Simulation summary

With r2SCAN+rVV10, we obtain for PtBi3Te in P21/m a width of hyperbolic range of 0.00 eV and a mean interband ε2 from 800 to 2500 nm of 46.